compound  case  functional  remark  O 1s binding energy shift with respect to the same atom without the defect [eV]
Si(001)-supported HfO2/SiO2 containing Al dopants  O atom (bonded to 2 Si at 1.62 to 1.63 Å with an angle of 143°; 3.3 Å from the defect's centre; 1.0 Å into the amorphous SiO2 from the Si/SiO2 interface at the channel's lower face) at a Si dangling bond (backed by three Si) (charge +1; 1.0 Å into the Si from the Si/SiO2 interface at the channel's lower face) in a stack  HSE06 ΔSCF  atoms' shifts narrowly missed their lab check; one small model of the interface  0.23